First-principles data

3C-SiC (F-43m), (110) slab, H-terminated 6.2 Å slab by r2SCAN → ionization potential 5.4 eV
B20 NiSi (P213), (001) slab, thickness t = 6.7 Å by PBEsol → work function 4.7 eV [experimental value: NiSi (Pnma): work function 4.7 eV]
TiMoN2 (P-6m2), (11-20) surface, 5.7 Å film by r2SCAN+rVV10 → work function 4.2 eV
ZnCdSSe (R3m), (11-20) slab, thickness t = 10.0 Å by r2SCAN+D3(BJ) (remark: doubtful: it includes the strain energy of another functional's geometry) → surface energy 0.4 J/m²
AlIn4As4Sb (I-4) by PBE+D3(BJ) (remark: doubtful: so small a gap may close between the k-points) → computed band gap 0.0 eV
ordered In0.5Ga0.5Te (R-3m), (11-20) slab, thickness t = 8.4 Å by PBE (remark: doubtful: it includes the strain energy of another functional's geometry) → surface energy 0.1 J/m²
AlCr2B2 MAB phase, point defect Cd_Al, +1% biaxial strain in the (100) plane (indexed on the ordered cell), 1 in 5 by PBE (remark: doubtful: it includes the strain energy of another functional's geometry) → substitution energy 2.3 eV
ordered BiCl1.5I1.5, sheet by PBE (remark: doubtful) → ionization potential 6.8 eV